First-principles data

With GGA-PBEsol, we obtain for SnCd3Se3Te (P3m1, trigonal) a hole mass (harmonic mean over directions) of 0.419 m_e.
Calculations on sanmartinite (zinc tungsten oxide) (+1.5% uniaxial strain along [100], other dimensions held) with GGA-PBEsol yield an energy relative to the unstrained cell of 1.484 meV/atom and a uniaxial stress, positive in tension of 3.368 GPa.
Calculations on ordered Cd0.5Hg0.5Se (P-4m2, tetragonal) with LDA (remark: doubtful) yield an elastic constant C44 of 15.56 GPa, a Poisson's ratio (Hill average) of 0.415, a longitudinal speed of sound in a polycrystal of 3.300 km/s, a transverse speed of sound in a polycrystal of 1.258 km/s and an elastic Debye temperature of 140.2 K.
With GW (G0W0 from PBE), we obtain for SnC3O8 (C2) a calculated band gap of 5.27 eV.
With r2SCAN+D3(BJ), we obtain for LiSbSe2 (R-3m, rhombohedral) a hole mass (harmonic mean over directions) of 0.658 m_e.
With GGA-PBEsol, we obtain for GeSiC (Imm2) (+2% biaxial strain in the (001) plane) a longest distance from C to its first shell of neighbours of 2.058 Å and a strain normal to the (001) plane of -1.613 %.
With GGA-PBE, we obtain for Ti2PbSrO6 (Fm-3m, cubic) (remark: doubtful) a hole mass (harmonic mean over directions) of 1.424 m_e.
Calculations on HgCd6PbSe8 (Pm, monoclinic) (+1.5% biaxial strain in the (001) plane) with GGA-PBE yield a calculated smallest direct gap of 0.829 eV.